Formula; Space group; System; Functional; Remark; Result
hydroxylated α-cristobalite SiO₂(101) (single silanols, 4.9 OH/nm²); -; "Bi atom (in C6H18BiClSbSi2; bonded to Cl and Sb, and to O of the surface) of the adsorbed product of the step O-BiCl2* + Sb(SiMe3)3 → O-BiCl(Sb(SiMe3)2)* + SiMe3Cl (earlier: BiCl3 binds at O-H and loses Cl as HCl), adsorption density 0.61 nm⁻²"; r²SCAN+rVV10; the product may have lower forms; "bond distance R(Bi–Cl) 2.56 Å; bond distance R(Bi–Sb) 2.92 Å; bond length between adsorbate Bi and surface O 2.07 Å; height along the surface normal, measured from the adsorbate-free slab's topmost heavy atom 1.2 Å"
4H-SiC; P6₃mc; complex formed by a C-on-Si antisite defect and a C self-interstitial, 4H polytype, charge -1, spin 1/2, on the quasi-cubic site of Si, about Cs symmetry, nucleus: C with 4 Si at 1.86 to 1.89 Å, 4.29 Å from the atom with the most spin, mean of 2 alike; PBEsol on HSE06 geometries; -; "¹³C Fermi contact term a 11.2 MHz; axial component b of the carbon-13 hyperfine tensor (A∥ = a + 2b) 1.09 MHz; spin-up minus spin-down electron count in the atom's Voronoi cell 0.011 electrons"
non-crystalline Ga-Zn oxide of metal composition Ga:Zn = 1:1; -; "O atom (bonded to 4 Zn; 3.75 Å from the defect) at an O vacancy (charge 0; the missing O was bonded to 3 Ga; nearest metals Ga at 1.5 Å, Ga at 1.9 Å, Ga at 2.1 Å, Zn at 3.2 Å and Zn at 3.6 Å)"; LAK on r²SCAN geometries; "such values missed their lab check; a learned potential made the glass; includes a lasting rearrangement of the glass"; ¹⁷O quadrupole coupling constant (C_Q) 2.43 MHz
HI* on Al-terminated θ-CuAl₂(001) with 6.8 I* per nm² already present; -; surface cell area 1.46 nm²; r²SCAN+rVV10//rev-vdW-DF2; "the same calculation in rev-vdW-DF2 missed its lab check on clean surfaces; an adsorbed state may be short-lived"; change in adsorbate binding energy from the clean surface (positive = weakened, negative = strengthened) 0.03 eV
gaseous BMe(NEt2); -; name: (diethylamido)(methyl)boron; G0W0@ωB97X-D3(BJ)//ωB97X-D3(BJ); not checked against measurements; "IE of occupied level 7, numbered from the top with degenerate levels merged 13.9 eV; IE of occupied level 8, numbered from the top with degenerate levels merged 14.0 eV; IE of occupied level 9, numbered from the top with degenerate levels merged 14.4 eV; IE of occupied level 10, numbered from the top with degenerate levels merged 15.1 eV; IE of occupied level 11, numbered from the top with degenerate levels merged 16.3 eV; IE of occupied level 12, numbered from the top with degenerate levels merged 17.2 eV"
gaseous AsS2; -; name: arsenic disulfide; binary-encounter-Bethe (BEB) theory on G0W0 levels//ωB97X-D3(BJ); not checked against measurements; "70 eV total electron ionisation (EI) cross-section 11.7 Å²; 100 eV total electron ionisation (EI) cross-section 10.7 Å²; 200 eV total electron ionisation (EI) cross-section 7.85 Å²; 500 eV total electron ionisation (EI) cross-section 4.31 Å²; 1000 eV total electron ionisation (EI) cross-section 2.54 Å²"
InF₃(01-12) slab; -; reaction In(dmae)* + F* + Hdmae(g) → In(dmae)2* + HF(g) (dmae = 2-dimethylaminoethoxide) at a top In atom (originally bonded to 6 F), 1.17 nm² surface cell; rev-vdW-DF2//r²SCAN+rVV10; not checked against measurements; ligand uptake energy (negative = exothermic) -0.37 eV
bixbyite In₂O₃ exposing an adsorbate-free (111) plane; -; "surface O atom (bonded to O and 2 In; 0.2 Å below the adsorbate-free surface's top heavy atom) beside reacted F2 (split into 2 × F (on In)), adsorption density 0.56 nm⁻²"; r²SCAN+rVV10; other products may be lower; "oxygen–oxygen bond length 1.51 Å; minimum bond distance r_min(O–In) 2.13 Å; max. O-In bond distance 2.42 Å"
zinc-blende GaP; F-43m; Ca on Ga's site; hybrid DFT (HSE06); "a charge may not be stable; not checked against measurements"; full width at half maximum of the emission band at 300 K for electron capture at charge 0 0.32 eV
bare (010) surface of NiSi (space group Pnma, b < a and b < c); -; "Sn atom (in C6H18N3Sn; bonded to 3 N, and to Ni of the surface) of reacted Sn(NMe2)4 (split into C6H18N3Sn (on Ni and Si) and C2H6N (on Si)), adsorption density 0.44 nm⁻²"; r²SCAN+rVV10; "the thin slab distorts; the surface is metastable, as it has a lower form; other products may be lower"; "minimum bond distance r_min(Sn–N) 2.07 Å; max. Sn-N bond distance 2.39 Å; bond length between adsorbate Sn and surface Ni 2.53 Å; height along the surface normal, measured from the adsorbate-free slab's topmost heavy atom 2.1 Å"
amorphous Ga-Zn oxide (Ga:Zn = 1:2); -; "O atom (bonded to 1 Ga and 2 Zn; 2.67 Å from the defect) at interstitial H (charge -1; as H on metal; nearest metals Zn at 1.6 Å, Zn at 1.7 Å, Ga at 2.5 Å, Zn at 2.9 Å and Zn at 2.9 Å)"; LAK on r²SCAN geometries; "such values missed their lab check; a learned potential made the glass; usually not the lowest form at this charge; includes a lasting rearrangement of the glass"; ¹⁷O quadrupole coupling constant (C_Q) 4.89 MHz
a-Ga₂O₃; -; "Ga atom (bonded to 4 O; 2.29 Å from the defect) at interstitial H (charge +1; as a hydroxyl; nearest metals Ga at 2.3 Å, Ga at 2.4 Å, Ga at 2.4 Å, Ga at 2.5 Å and Ga at 2.9 Å)"; LAK on r²SCAN geometries; "such values missed their lab check; a learned potential made the glass"; C_Q (e²qQ/h) of ⁷¹Ga -12.5 MHz
beta-Si3N4; P63/m; Ge on Si's site next to O on N's site, in its lowest form at each charge; hybrid DFT (HSE06); not checked against measurements; "trap level Et − Ev (-/+) 2.98 eV; pressure coefficient of the (+1/-1) charge transition level with respect to the valence band edge 4 meV/GPa; pressure coefficient of EC − ε(+1/-1) 10 meV/GPa"
the reaction Co(CO)4* → Co(CO)3* + CO* on Co/Si-terminated CoSi(100) precovered with 13.7 Si per nm²; -; 1.17 nm² cell; rev-vdW-DF2; "this method missed its lab check on clean surfaces' barriers; the saddle has no imaginary mode on a rigid slab; the surface itself rearranges; the clean surface's value is doubtful"; change in apparent activation energy relative to the clean surface, both measured from the gas phase 0.72 eV
otherwise H-terminated Ge(110); -; band of the Ge-H stretch of GeH bonded to three Ge (one mode per cell) beside the reacting site before the step SiH4(g) → SiH3* + H* (at two bonded surface atoms (bare Ge and bare Ge)), cell area 1.4 nm²; DFT (PBEsol); -; harmonic frequency 1958 cm-1
cassiterite (SnO₂); -; Ru substitutional on Sn, charge 0, spin 1, about D2h symmetry, nucleus: O with 1 Ru at 2.01 Å and 2 Sn at 2.07 Å, 2.01 Å from the atom with the most spin, mean of 4 alike; PBEsol on HSE06 geometries; -; "¹⁷O A_iso -0.14 MHz; axial component of the ¹⁷O hyperfine tensor, (A∥ − A_iso)/2 -6.80 MHz; ¹⁷O quadrupolar coupling constant CQ 5.67 MHz; spin-up minus spin-down electron count in the atom's Voronoi cell 0.084 electrons"
one adsorbed Ru atom on a (110)-oriented Cu substrate compressed by 1.5% along both in-plane directions; -; -; transition-state theory on PBEsol with r²SCAN+rVV10's prefactor; "not checked against measurements; the prefactor is assumed, and may be tenfold off"; "rate per path of the adatom exchange mechanism with a surface-layer atom at 25 °C 1.1e+08 s⁻¹; rate per path of the adatom exchange mechanism with a surface-layer atom at 100 °C 9.3e+08 s⁻¹; rate per path of the adatom exchange mechanism with a surface-layer atom at 250 °C 1.1e+10 s⁻¹; rate per path of the adatom exchange mechanism with a surface-layer atom at 400 °C 4.3e+10 s⁻¹"
h-BN; P6₃/mmc; Mg substitutional on B, at the measured lattice, charge +1, spin 1, about C3v symmetry, nucleus: Mg with 4 N at 1.99 to 2.11 Å, part of the defect, 1.99 Å from the atom with the most spin; r²SCAN on HSE06 geometries; the isotropic part lacks core polarization; "isotropic part of the ²⁵Mg hyperfine tensor 6.32 MHz; ²⁵Mg axial hyperfine parameter b (A∥ = a + 2b) 0.13 MHz"
gas-phase reaction MoH2Cp2 + SiF(OH)(OSiH3)2 → MoH(OSiF(OSiH3)2)Cp2 + H2; -; "second reactant: a molecular model of a silanol beside a fluoride; surface modeled: silica"; ωB97X-D3(BJ); -; "r(Mo–O) for the bond formed in the first product 2.08 Å; Mo–O Mayer bond order in the first product (new bond) 0.58; Hirshfeld charge of Mo in the first product 0.51 e; new H-H bond length (product 2) 0.76 Å; second-product Mayer bond order for the new H-H bond 1.00"
N1 Nb1; Fm-3m; fully relaxed (001)[100] shear deformation; DFT (r2SCAN); in r2SCAN the structure is unstable, or nearly so, even before it's strained; "relative change in shear-plane spacing at 1.4% shear strain 0.0 %; relative change in shear-plane spacing at 3.5% shear strain 0.0 %; relative change in shear-plane spacing at 7% shear strain 0.0 %; relative change in shear-plane spacing at 8.8% shear strain 0.1 %; relative change in shear-plane spacing at 10.5% shear strain 0.1 %; relative change in shear-plane spacing at 11% shear strain 0.1 %"
HfO2; Pca21; La on Hf's site, charge 0, spin 1/2, about C1 symmetry, nucleus: Hf with 7 O at 2.02 to 2.25 Å, 2.1 Å from the atom with the most spin, mean of 2 alike; PBEsol on HSE06 geometries; "a lower, rearranged state exists; the electron may be partly the host's own"; spin-up minus spin-down electron count in the atom's Voronoi cell -0.007 electrons
amorphous In-Ga-Zn oxide (In:Ga:Zn = 1:4:1); -; "Ga atom (bonded to 4 O; to 5 O without the defect; 2.30 Å from the defect) at an O vacancy with one H 3.1 Å away (charge -1; as H on metal; the missing O was bonded to 3 Ga; the metals nearest to the vacant site are Ga at 1.6 Å, Ga at 2.3 Å, Ga at 2.6 Å, Ga at 3.0 Å and Zn at 3.2 Å)"; HSE06 on r²SCAN geometries; "such values missed their lab check; a learned potential made the glass; it may ionize in a larger cell; metals trap two of the electrons, and in HSE06 such forms are almost never as stable as charge +1; includes a lasting rearrangement of the glass"; C_Q (e²qQ/h) of ⁷¹Ga -12.3 MHz
Mo1 N1; Pnma; Ga solute, chemical potentials bounded by the elemental phases or spontaneous vacancy formation, competing compounds not considered; DFT (r2SCAN); "this method missed its lab check; the perfect host can distort, which makes this less sure; this route is in doubt"; "Mo-rich equilibrium activation enthalpy of diffusion via V_Mo, with its most stable site as the zero of energy 3.43 eV; activation energy for Mo-vacancy-mediated diffusion at equilibrium under N-rich conditions, referenced to the most stable site 2.40 eV"
SiMe3Cl adsorbed on bare Si(111), with adatoms and rest atoms (2×2); -; molecularly adsorbed at 0.65 per nm²; r²SCAN+rVV10; at best metastable, as a reacted form is lower in r2SCAN+rVV10; "net Bader charge of the adsorbate -0.03 e; adsorbate-induced shift of the vacuum level -0.49 eV"
gas-phase proton-transfer reaction Si(CH₃)₄ + HI → SiI(CH₃)₃ + CH₄; -; -; PW6B95-D3(BJ)//ωB97X-D3(BJ); -; enthalpy of reaction at 298 K -102.4 kJ/mol
uncovered (100) face of Si₀.₅Ge₀.₅, reconstructed into asymmetric dimers with primitive (2×2) periodicity; -; "Si atom (in SiH3; bonded to 3 H, and to Si of the surface) of reacted Si2H6 (split into SiH3 (on Si) and SiH3 (on Ge)), adsorption density 0.82 nm⁻²"; HSE06 ΔSCF on r²SCAN+rVV10 geometries; "its lab check passed, but had no case like this; one random arrangement of the alloy; other products may be lower"; "Si 2p3/2 BE (vs. E_vac of the adsorbate-free surface, one-point calibration to experiment) 104.79 eV; Si 2p3/2 relative binding energy (substrate line set to zero) 0.57 eV"
the gas-phase dissociative ionization e⁻ + MoO2H(iPr-amd) → MoO2(iPr-amd) + H⁺ + 2 e⁻; -; iPr-amd: N,N'-diisopropylacetamidinato; ωB97M-V//ωB97X-D3(BJ); not checked against measurements; thermodynamic threshold (T = 0 K) 15.83 eV
the reaction SiH3N(CH3)2* → N(CH3)2* + SiH3* on Si-terminated TaSi2(10-12) precovered with 15.7 F per nm²; -; 1.53 nm² cell; optB88-vdW//rev-vdW-DF2; "the same calculation in rev-vdW-DF2 missed its lab check on clean surfaces' barriers; the layer has a lower arrangement that the search missed; the barrier may be too high, as the path starts above the reactants' lowest state; the surface itself rearranges; counts from the reactant's rearranged layer; the top may be too high, as its layer is in a higher form than the reactant's; the search may have missed a lower arrangement of the layer; may include a further rebuilding of the surface; only an estimate, as no saddle converged"; apparent activation barrier, referenced to the gas-phase reactant 1.07 eV
hafnon (HfSiO₄); -; Sb substitutional on Hf, charge 0, spin 1/2, about D2d symmetry, nucleus: O with 1 Si at 1.63 Å, 1 Sb at 2.15 Å and 1 Hf at 2.23 Å, 2.15 Å from the atom with the most spin, mean of 4 alike; hybrid DFT (HSE06); this charge is never the stable one; "¹⁷O A-tensor eigenvalue of smallest magnitude -74.1 MHz; ¹⁷O principal hyperfine coupling constant (middle by magnitude) -74.4 MHz; largest-magnitude principal value of the ¹⁷O hyperfine tensor -116 MHz; A_iso^core(¹⁷O) 10.3 MHz"
non-crystalline In-Zn oxide of metal composition In:Zn = 1:2; -; O atom (bonded to 1 In and 3 Zn at 1.89 to 2.20 Å), non-defective cell, melt-quench realization 4; DFT (r2SCAN); "such values missed their lab check; a learned potential made the glass; the sign means little, as η is near 1"; "¹⁷O quadrupole coupling constant (C_Q) 1.24 MHz; electric-field-gradient (EFG) asymmetry η 0.96"
clean anatase TiO₂ (001) slab; -; "etch step *TiF3 + HF(g) → *TiF3-F + H (on 1 OH) (HF splitting its H-F bond; once the site has reacted with 3 HF), 1.28 nm² surface cell"; RPBE//r²SCAN+rVV10; "not checked against measurements; the surface is metastable, as it has a lower form"; "energy of adsorption before the reaction step (negative if bound) -0.16 eV; energy of reaction, separated reactants to product -0.15 eV"
bare TiN (100) substrate; -; "C atom (in C2H6N; bonded to 3 H and N; one of 2 alike) of the adsorbed product of the step SiH(NMe2)3 → SiH(NMe2)2* + NMe2*, adsorption density 0.86 nm⁻²"; PBEsol ΔSCF on r²SCAN+rVV10 geometries; "not checked against measurements; the program warned about the relaxation's electronic state; the product may have lower forms; the hole is probably overscreened in this small cell"; ΔBE(C 1s) vs. C bonded to 3 H and N in SiH(NMe2)3(g) (adsorbate-free surface work function added) -2.33 eV